* NdOBr [P4/nmm]: DFT (r2SCAN) Bader partial charge averaged over Nd sites 2.15 e, Bader partial charge averaged over O sites -1.38 e, Bader partial charge averaged over Br sites -0.77 e
* Y3ZnN [Cmcm]: DFT (r2SCAN) Bader partial charge averaged over Y sites 1.40 e, Bader partial charge averaged over Zn sites -2.13 e, Bader partial charge averaged over N sites -2.06 e
* Y2Pt3Sn5 [Ibam]: DFT (r2SCAN) Bader partial charge averaged over Y sites 1.70 e, Bader partial charge averaged over Pt sites -1.44 e, Bader partial charge averaged over Sn sites 0.18 e
* TlUTeO6 [Imma]: DFT (r2SCAN) Bader partial charge averaged over Tl sites 0.86 e, Bader partial charge averaged over U sites 2.89 e, Bader partial charge averaged over Te sites 3.50 e, Bader partial charge averaged over O sites -1.21 e
* ZrSb [P213]: DFT (r2SCAN) Bader partial charge averaged over Zr sites 1.24 e, Bader partial charge averaged over Sb sites -1.24 e
* C2H3BF4LiN [P2_1/c]: r2SCAN+rVV10 Bader partial charge averaged over Li sites 0.92 e, Bader partial charge averaged over B sites 2.52 e, Bader partial charge averaged over C sites 0.54 e, Bader partial charge averaged over N sites -1.41 e, Bader partial charge averaged over H sites 0.12 e, Bader partial charge averaged over F sites -0.87 e
* HfCo4B4 [P4_2/n]: DFT (r2SCAN) Bader partial charge averaged over Hf sites 1.95 e, Bader partial charge averaged over Co sites -0.09 e, Bader partial charge averaged over B sites -0.40 e
* Sr2MnZn2As2O2 [I4/mmm]: DFT (r2SCAN) Bader partial charge averaged over Sr sites 1.52 e, Bader partial charge averaged over Mn sites 1.38 e, Bader partial charge averaged over Zn sites 0.47 e, Bader partial charge averaged over As sites -1.24 e, Bader partial charge averaged over O sites -1.45 e
* Sr3RhSn2 [Pnma]: DFT (r2SCAN) Bader partial charge averaged over Sr sites 1.32 e, Bader partial charge averaged over Rh sites -1.28 e, Bader partial charge averaged over Sn sites -1.35 e
* MgPtIn [P-62m]: DFT (r2SCAN) Bader partial charge averaged over Mg sites 1.59 e, Bader partial charge averaged over Pt sites -1.99 e, Bader partial charge averaged over In sites 0.40 e
* Ru3GaGe2 [P4/mmm]: DFT (r2SCAN) Bader partial charge averaged over Ru sites -0.46 e, Bader partial charge averaged over Ga sites 0.57 e, Bader partial charge averaged over Ge sites 0.41 e
* ScVRu2 [P4/mmm]: DFT (r2SCAN) Bader partial charge averaged over Sc sites 1.49 e, Bader partial charge averaged over V sites 1.04 e, Bader partial charge averaged over Ru sites -1.27 e